According to r²SCAN+rVV10, HBr/m-ZrO2(-111), hydroxylated (terminal OH: 2.3 nm⁻², bridging OH: 2.3 nm⁻², H2O: 2.3 nm⁻²) (not dissociated, surface concentration 0.75E14 cm-2) (remark: at best metastable, as a reacted form is lower in r2SCAN+rVV10) has a shortest bond from adsorbate Br to surface Zr of 3.12 Å and a largest change in Br-H bond length on adsorption of 0.008 Å. According to r²SCAN+rVV10, a monolayer of NbOI2-type NbOFCl (Cl and F on alternate bridges, with the metals paired across Cl) (structural relaxation initialized in a polar state) (remark: not checked against measurements; another form is lower than the polar one) has a theoretical band gap of 0.92 eV. At the rev-vdW-DF2 level, Al(iPr-amd)Cl2 adsorbed on Al/Cu-terminated η2-CuAl(001) (axes b < c < a) (iPr-amd: N,N'-diisopropylacetamidinate) (remark: this method missed its lab check on binding energies) shows a harmonic free energy of adsorption at 10 Pa (200 °C) of -0.16 eV, a harmonic free energy of adsorption at 10 Pa (300 °C) of 0.16 eV and a harmonic free energy of adsorption at 10 Pa (400 °C) of 0.47 eV. According to r2SCAN, a Zn atom (bonded to 4 O; 2.95 Å from the defect) at interstitial H (charge +1; as a hydroxyl; nearest metals Zn at 2.4 Å, Zn at 2.5 Å, Zn at 2.5 Å, In at 2.8 Å and Zn at 2.9 Å) in amorphous InZnO_x (In/Zn = 2/1) (remark: not checked against measurements; a learned potential made the glass; without the cell's charged background, about 0.2 eV higher per unit of positive charge; with the core hole its sign may differ) has an initial-state Zn 1s binding-energy shift (relative to its element's mean in the defect-free film) of -0.14 eV and an initial-state Zn 1s binding-energy shift (relative to the same atom without the defect) of 0.08 eV. At the DD-PBE0 on HSE06 geometries level, Al on Hf's site next to Ta on Hf's site in monoclinic HfO2 (P21/c) (charge -1, spin 1/2, about C1 symmetry, nucleus: Al with 6 O at 1.85 to 2.10 Å, part of the defect, 3.76 Å from the atom with the most spin) shows a quadrupole coupling eQVzz/h of ²⁷Al of -2.82 MHz and a net spin on the atom (in its Voronoi cell) of 0.001 electrons. According to HISS, a regular As-As bond with added H and OH near the interface of Al2O3 on As-terminated In0.5Ga0.5As(001) (top interface Al2O3/In0.5Ga0.5As(001) with As termination, no. 1, 1.2 Å on the In0.5Ga0.5As side) (remark: one site in one model; a lower structure may be missing; includes a wider rearrangement of the stack; not checked against measurements) has a binding energy (positive if bound) relative to a free H atom and a free OH radical (charge 0 before and after) of 6.71 eV, a binding energy (positive if bound) relative to a free H atom and a free OH radical (Fermi level at the VBM of In0.5Ga0.5As) of 6.65 eV, a binding energy (positive if bound) relative to a free H atom and a free OH radical (Fermi level at mid-gap of In0.5Ga0.5As) of 6.71 eV and a binding energy (positive if bound) relative to a free H atom and a free OH radical (Fermi level at the CBM of In0.5Ga0.5As) of 6.71 eV. At the RPBE//rev-vdW-DF2 level, the Ru(acac)2(CO)2* → Ru(acac)(CO)2* + acac* step on Ru(10-15) with 10.6 B per 100 Å² preadsorbed (1.69 nm² cell, acac: acetylacetonate) (remark: the surface itself rearranges; the barrier may be too high, as the path starts above the reactants' lowest state; the search may have missed a lower arrangement of the layer; DFT didn't follow the whole path) shows an activation barrier from the adsorbed reactant of 0.95 eV. According to ωB97X-D3(BJ), the transition state of the gas-phase protolysis Ni(Me-amd)2 + N2H4 → Ni(Me-amd)(NH2NH) + HMe-amd (singlet path; HMe-amd: N,N'-dimethylacetamidine, Me-amd: N,N'-dimethylacetamidinate) has a magnitude of the imaginary frequency of 972 cm-1 and a total Hirshfeld charge on the first reactant's atoms of 0.00 e. At the rev-vdW-DF2 level, SiI3OCH3(a) → SiI2OCH3(a) + I(a) on the Si-terminated (10-12) face of NbSi2 (remark: not checked against measurements) shows a reaction energy (each species adsorbed separately) of -1.74 eV. At the PBE0-D3(BJ)//ωB97X-D3(BJ) level, the pre-reactive complex for the protonolysis reaction SiCl(CH3)2(OH) + H2O → SiCl(CH3)(OH)2 + CH4 in the gas phase (singlet state) (remark: not checked against measurements) shows an enthalpy at 298 K relative to the separated reactants of -28.3 kJ/mol. According to LAK on r²SCAN geometries, an O atom (bonded to 3 In at 2.07 to 2.12 Å) in amorphous InGaO_x (In/Ga = 2/1) (sample 7, generated by quenching, no defect introduced) (remark: such values missed their lab check; a learned potential made the glass; the sign means little, as η is near 1) has a quadrupole coupling C_Q of ¹⁷O of -3.39 MHz. According to r2SCAN, hexagonal wurtzite-phase CdS, space group P6₃mc (No. 186), with Al on 6.25% of the Cd sites (1.2×10^21 cm^-3) (periodically repeated neutral impurities, r2SCAN+rVV10 lattice of the pure host) (remark: the same calculation in HSE06 missed its lab check) has a change from spin-orbit coupling in the optical effective mass (undoped host with as many electrons in rigid bands) of 0.0 %. According to rev-vdW-DF2, AlH3(N(CH3)3) adsorbed on Al/Sc-terminated Al3Sc(111) precovered with 2.5 (MeCp) per nm² (simulation cell of 2.03 nm² in the surface plane) (remark: the surface itself rearranges; the layer rearranges into a higher form than its reference, and a lower one may exist; it may split as it lands; may include a further rebuilding of the surface) has a net Bader charge on the adsorbate of -0.10 e, a work function change on adsorption of -0.48 eV and a highest harmonic wavenumber of the adsorbate of 3058 cm-1. At the binary-encounter-Bethe (BEB) theory on G0W0 levels//ωB97X-D3(BJ) level, gaseous FeBr(CO)3 (name: bromotricarbonyliron) (remark: not checked against measurements; a ground state's spin is unsure) shows a total electron-impact ionization cross section at 70 eV of 16.3 Å², a total electron-impact ionization cross section at 100 eV of 16.6 Å², a total electron-impact ionization cross section at 200 eV of 14.3 Å², a total electron-impact ionization cross section at 500 eV of 9.01 Å² and a total electron-impact ionization cross section at 1000 eV of 5.64 Å². At the r²SCAN on HSE06 geometries level, a Cu-on-Mg substitution (Cu_{Mg}) in periclase (magnesium oxide) (charge +1, spin 1, about Oh symmetry, nucleus: O with 1 Cu at 2.03 Å and 5 Mg at 2.11 to 2.21 Å, 2.03 Å from the atom with the most spin, mean of 6 alike) shows a quadrupole coupling eQVzz/h of ¹⁷O of -4.33 MHz and a net spin on the atom (in its Voronoi cell) of 0.155 electrons. According to LC-ωPBE-D3(BJ)/SMD//B3LYP-D4 with no outer waters, the aqueous equilibrium [Cu(C2H4NO2)2(H2O)] + C2H4NO2⁻ ⇌ [Cu(C2H4NO2)3]⁻ + H2O (ligand, in any protonation state: glycinate) (remark: the same calculation in ωB97M-V/SMD missed its lab check; the method's mean absolute error on like measurements is 10.4 log units) has a log10 of the binding constant at 25 °C of 2.7.